DFT results

w-AlN:Gd with Gd at 33.3% of cation sites, (0001) film, biaxial strain ε = +3%, one Al₃₂Gd₁₆N₄₈ quasirandom cell, no domain walls by r²SCAN+rVV10 -> frozen-ion piezoelectric stress coefficient e33 -0.42 C/m², e33 (internal-strain contribution) 2.70 C/m², clamped-ion elastic stiffness constant c33 337 GPa
polar orthorhombic (Pca21) HfO₂ with In on 6.25% of the cation sites and compensating vacancies on 1.56% of the O sites, film orientation (001), biaxial strain 0%, alloy model: one Hf₃₀In₂O₆₃ SQS, domain state: single, tensor axes: 1 = long axis, 3 = P direction from the fluorite reference by r²SCAN+rVV10 -> frozen-ion piezoelectric stress coefficient e33 0.58 C/m², e33 (internal-strain contribution) -1.77 C/m², clamped-ion elastic stiffness constant c33 451 GPa
wurtzite AlN with Zn on 12.5% of the cation sites and W on 4.17% of the cation sites, stress-free, one quasi-random Al40Zn6W2N48 cell, single domain by r²SCAN+rVV10 -> frozen-ion piezoelectric stress coefficient e33 -0.52 C/m², e33 (internal-strain contribution) 2.09 C/m², clamped-ion elastic stiffness constant c33 452 GPa
polar orthorhombic (Pca21) HfO2 with Eu on 6.25% of the cation sites and compensating vacancies on 1.56% of the O sites, stress-free, one quasi-random Hf30Eu2O63 cell, single domain, axis 1 the long one and 3 along the polarization as counted from fluorite by r²SCAN+rVV10 -> frozen-ion piezoelectric stress coefficient e33 0.58 C/m², e33 (internal-strain contribution) -2.03 C/m², clamped-ion elastic stiffness constant c33 441 GPa
Te-substituted Pca2₁ HfO₂, 3.12% of cation sites, σ = 0, Hf₃₁TeO₆₄ SQS (one configuration), monodomain, direction 1 = longest axis, direction 3 = +P defined from the fluorite structure by r²SCAN+rVV10 -> frozen-ion piezoelectric stress coefficient e33 0.63 C/m², e33 (internal-strain contribution) -1.86 C/m², clamped-ion elastic stiffness constant c33 449 GPa
polar orthorhombic (Pca21) HfO₂ with Al on 6.25% of the cation sites and compensating vacancies on 1.56% of the O sites, film orientation (001), biaxial strain -2%, alloy model: one Hf₃₀Al₂O₆₃ SQS, domain state: single, tensor axes: 1 = long axis, 3 = P direction from the fluorite reference by r²SCAN+rVV10 -> frozen-ion piezoelectric stress coefficient e33 0.60 C/m², e33 (internal-strain contribution) -1.10 C/m², clamped-ion elastic stiffness constant c33 483 GPa
w-AlN:Gd with Gd at 33.3% of cation sites, zero stress, single Al₃₂Gd₁₆N₄₈ SQS, monodomain state by r²SCAN+rVV10 -> frozen-ion piezoelectric stress coefficient e33 -0.60 C/m², e33 (internal-strain contribution) 2.41 C/m², clamped-ion elastic stiffness constant c33 358 GPa
w-AlN:Sc with Sc at 50% of cation sites, (0001) film, biaxial strain ε = 0%, one Al₂₄Sc₂₄N₄₈ quasirandom cell, no domain walls by r²SCAN+rVV10 -> frozen-ion piezoelectric stress coefficient e33 -0.36 C/m², e33 (internal-strain contribution) 4.31 C/m², clamped-ion elastic stiffness constant c33 317 GPa
Hf₀.₅Zr₀.₅O₂:(Al,Ta) in the polar Pca2₁ phase, on 6.25% and 6.25% of cation sites respectively, σ = 0, Hf₁₄Zr₁₄Al₂Ta₂O₆₄ SQS (one configuration), monodomain, direction 1 = longest axis, direction 3 = +P defined from the fluorite structure by r²SCAN+rVV10 -> frozen-ion piezoelectric stress coefficient e33 0.60 C/m², e33 (internal-strain contribution) -2.29 C/m², clamped-ion elastic stiffness constant c33 450 GPa
polar orthorhombic (Pca21) Hf₀.₅Zr₀.₅O₂ with Gd on 6.25% of the cation sites and compensating vacancies on 1.56% of the O sites, film orientation (001), biaxial strain -2%, alloy model: one Hf₁₅Zr₁₅Gd₂O₆₃ SQS, domain state: single, tensor axes: 1 = long axis, 3 = P direction from the fluorite reference by r²SCAN+rVV10 -> frozen-ion piezoelectric stress coefficient e33 0.64 C/m², e33 (internal-strain contribution) -1.68 C/m², clamped-ion elastic stiffness constant c33 446 GPa
Mg and Si co-doped wurtzite GaN (16.7% and 16.7% of cation sites, respectively), (0001) film, biaxial strain ε = +2%, one Ga₃₂Mg₈Si₈N₄₈ quasirandom cell, no domain walls by r²SCAN+rVV10 -> frozen-ion piezoelectric stress coefficient e33 -0.63 C/m², e33 (internal-strain contribution) 1.86 C/m², clamped-ion elastic stiffness constant c33 429 GPa
polar orthorhombic (Pca21) HfO2, (001) film at +2% biaxial strain, single domain, axis 1 the long one and 3 along the polarization as counted from fluorite by r²SCAN+rVV10 -> frozen-ion piezoelectric stress coefficient e33 0.58 C/m², e33 (internal-strain contribution) -2.61 C/m², clamped-ion elastic stiffness constant c33 436 GPa
polar orthorhombic (Pca21) HfO₂ with La on 12.5% of the cation sites and compensating vacancies on 3.12% of the O sites, film orientation (111), biaxial strain 0%, alloy model: one Hf₂₈La₄O₆₂ SQS, domain state: single, tensor axes: 1 = long axis, 3 = P direction from the fluorite reference by r²SCAN+rVV10 -> frozen-ion piezoelectric stress coefficient e33 0.43 C/m², e33 (internal-strain contribution) -0.74 C/m², clamped-ion elastic stiffness constant c33 428 GPa
polar orthorhombic (Pca21) Hf0.5Zr0.5O2 with Si on 3.12% of the cation sites and uncompensated vacancies on 1.56% of the O sites, stress-free, one quasi-random Zr16Hf15SiO63 cell, single domain, axis 1 the long one and 3 along the polarization as counted from fluorite by r²SCAN+rVV10 -> frozen-ion piezoelectric stress coefficient e33 0.63 C/m², e33 (internal-strain contribution) -1.88 C/m², clamped-ion elastic stiffness constant c33 429 GPa
Zn and Ti co-doped wurtzite AlN (12.5% and 12.5% of cation sites, respectively), zero stress, single Al₃₆Zn₆Ti₆N₄₈ SQS, monodomain state by r²SCAN+rVV10 -> frozen-ion piezoelectric stress coefficient e33 -0.62 C/m², e33 (internal-strain contribution) 2.37 C/m², clamped-ion elastic stiffness constant c33 432 GPa
wurtzite GaN with Sc on 50% of the cation sites, (0001) film at -3% biaxial strain, one quasi-random Ga24Sc24N48 cell, single domain by r²SCAN+rVV10 -> frozen-ion piezoelectric stress coefficient e33 -1.00 C/m², e33 (internal-strain contribution) 2.37 C/m², clamped-ion elastic stiffness constant c33 348 GPa
w-AlN:Sc with Sc at 41.7% of cation sites, (0001) film, biaxial strain ε = +2%, one Al₂₈Sc₂₀N₄₈ quasirandom cell, no domain walls by r²SCAN+rVV10 (remark: functionals disagree widely) -> frozen-ion piezoelectric stress coefficient e33 -0.30 C/m², e33 (internal-strain contribution) 4.23 C/m²
w-Al₀.₈₃Sc₀.₁₇N:Y with Y at 8.33% of cation sites, zero stress, single Al₃₆Sc₈Y₄N₄₈ SQS, monodomain state by r²SCAN+rVV10 -> frozen-ion piezoelectric stress coefficient e33 -0.50 C/m², e33 (internal-strain contribution) 2.66 C/m², clamped-ion elastic stiffness constant c33 385 GPa
polar orthorhombic (Pca21) HfO2 with Gd on 12.5% of the cation sites, Ce on 6.25% of the cation sites and compensating vacancies on 3.12% of the O sites, stress-free, one quasi-random Hf26Gd4Ce2O62 cell, single domain, axis 1 the long one and 3 along the polarization as counted from fluorite by r²SCAN+rVV10 (remark: the polar phase is strongly distorted) -> frozen-ion piezoelectric stress coefficient e33 0.37 C/m², e33 (internal-strain contribution) -0.88 C/m², clamped-ion elastic stiffness constant c33 439 GPa
polar orthorhombic (Pca21) ZrO₂ with Al on 6.25% of the cation sites and compensating vacancies on 1.56% of the O sites, film orientation (001), biaxial strain -1%, alloy model: one Zr₃₀Al₂O₆₃ SQS, domain state: single, tensor axes: 1 = long axis, 3 = P direction from the fluorite reference by r²SCAN+rVV10 -> frozen-ion piezoelectric stress coefficient e33 0.59 C/m², e33 (internal-strain contribution) -2.07 C/m², clamped-ion elastic stiffness constant c33 447 GPa
Mg and Hf co-doped wurtzite AlN (8.33% and 8.33% of cation sites, respectively), zero stress, single Al₄₀Mg₄Hf₄N₄₈ SQS, monodomain state by r²SCAN+rVV10 -> frozen-ion piezoelectric stress coefficient e33 -0.43 C/m², e33 (internal-strain contribution) 2.34 C/m², clamped-ion elastic stiffness constant c33 432 GPa
polar orthorhombic (Pca21) HfO₂ with Y on 12.5% of the cation sites and compensating vacancies on 3.12% of the O sites, film orientation (111), biaxial strain +2%, alloy model: one Hf₂₈Y₄O₆₂ SQS, domain state: single, tensor axes: 1 = long axis, 3 = P direction from the fluorite reference by r²SCAN+rVV10 (remark: functionals disagree widely) -> frozen-ion piezoelectric stress coefficient e33 0.47 C/m², e33 (internal-strain contribution) -1.15 C/m²
O-doped wurtzite AlN with O on 6.25% of anion sites and charge-compensating vacancies on 2.08% of cation sites, (0001) film at 0% biaxial strain, Al47N45O3 cell, single domain by r²SCAN+rVV10 -> frozen-ion piezoelectric stress coefficient e33 -0.42 C/m², e33 (internal-strain contribution) 1.89 C/m², clamped-ion elastic stiffness constant c33 460 GPa
w-Al₀.₆₇Sc₀.₃₃N:B with B at 16.7% of cation sites, (0001) film, biaxial strain ε = +2%, one Al₂₄Sc₁₆B₈N₄₈ quasirandom cell, no domain walls by r²SCAN+rVV10 -> frozen-ion piezoelectric stress coefficient e33 -0.35 C/m², e33 (internal-strain contribution) 3.27 C/m², clamped-ion elastic stiffness constant c33 377 GPa
Li and Si co-doped wurtzite AlN (8.33% and 16.7% of cation sites, respectively), zero stress, single Al₃₆Si₈Li₄N₄₈ SQS, monodomain state by r²SCAN+rVV10 -> frozen-ion piezoelectric stress coefficient e33 -0.44 C/m², e33 (internal-strain contribution) 1.82 C/m², clamped-ion elastic stiffness constant c33 493 GPa
wurtzite Al0.67Sc0.33N with Ti on 6.25% of the cation sites and compensating vacancies on 2.08% of the cation sites, stress-free, one quasi-random Al28Sc16Ti3N48 cell, single domain by r²SCAN+rVV10 -> frozen-ion piezoelectric stress coefficient e33 -0.36 C/m², e33 (internal-strain contribution) 3.40 C/m², clamped-ion elastic stiffness constant c33 344 GPa
w-ZnO:Mg with Mg at 33.3% of cation sites, (0001) film, biaxial strain ε = +1%, one Zn₃₂Mg₁₆O₄₈ quasirandom cell, no domain walls by r²SCAN+rVV10 -> frozen-ion piezoelectric stress coefficient e33 -0.45 C/m², e33 (internal-strain contribution) 2.09 C/m², clamped-ion elastic stiffness constant c33 278 GPa
Ce-substituted Pca2₁ HfO₂, 18.8% of cation sites, σ = 0, Hf₂₆Ce₆O₆₄ SQS (one configuration), monodomain, direction 1 = longest axis, direction 3 = +P defined from the fluorite structure by r²SCAN+rVV10 -> frozen-ion piezoelectric stress coefficient e33 0.60 C/m², e33 (internal-strain contribution) -2.14 C/m², clamped-ion elastic stiffness constant c33 428 GPa
wurtzite GaN with Lu on 8.33% of the cation sites, (0001) film at -2% biaxial strain, one quasi-random Ga44Lu4N48 cell, single domain by r²SCAN+rVV10 -> frozen-ion piezoelectric stress coefficient e33 -0.94 C/m², e33 (internal-strain contribution) 1.62 C/m², clamped-ion elastic stiffness constant c33 463 GPa
polar orthorhombic (Pca21) Hf0.5Zr0.5O2 with Ca on 3.12% of the cation sites and compensating vacancies on 1.56% of the O sites, (001) film at +1% biaxial strain, one quasi-random Zr16Hf15CaO63 cell, single domain, axis 1 the long one and 3 along the polarization as counted from fluorite by r²SCAN+rVV10 -> frozen-ion piezoelectric stress coefficient e33 0.58 C/m², e33 (internal-strain contribution) -2.25 C/m², clamped-ion elastic stiffness constant c33 420 GPa
Zn and Si co-doped wurtzite AlN (8.33% and 8.33% of cation sites, respectively), zero stress, single Al₄₀Zn₄Si₄N₄₈ SQS, monodomain state by r²SCAN+rVV10 -> frozen-ion piezoelectric stress coefficient e33 -0.48 C/m², e33 (internal-strain contribution) 1.88 C/m², clamped-ion elastic stiffness constant c33 483 GPa
polar orthorhombic (Pca21) ZrO₂ with Ga on 6.25% of the cation sites and compensating vacancies on 1.56% of the O sites, film orientation (001), biaxial strain +2%, alloy model: one Zr₃₀Ga₂O₆₃ SQS, domain state: single, tensor axes: 1 = long axis, 3 = P direction from the fluorite reference by r²SCAN+rVV10 -> frozen-ion piezoelectric stress coefficient e33 0.52 C/m², e33 (internal-strain contribution) -2.33 C/m², clamped-ion elastic stiffness constant c33 407 GPa